Computed values

compound	symmetry	theory	calculated smallest direct band-gap energy E_g,dir [eV]	experimental value
rutile manganese(II) fluoride	-	PBE	2.30	band gap = 9.0 eV (rutile)
Hf1 Mo1 O7 Se1	P3	HSE06	5.41	-
Ag1 Bi1 I6 Rb2	P-3	HSE06	3.08	-
Ni1 Pt1 S2 Si2	P21	HSE06	1.72	-
K2PdS2	Immm	HSE06	2.82	-
rubidium metaphosphate	P21/c	PBE	5.10	-
layered lithium chromium oxide	-	r2SCAN+U	3.48	-
CuAlP2Se6	P31c	HSE06	2.26	-
GdGaMoO6	P21	r2SCAN	2.94	-
cesium chromium trichloride	C2/c	r2SCAN+U	1.69	-
Mg1 O5 V4	C2/m	r2SCAN	1.61	-
F6 Pb2 Sn1	Cm	HSE06	4.63	-